Y5Cu2In (I4/mcm)
functional: r2SCAN
atomic volume: 26 Å³ per atom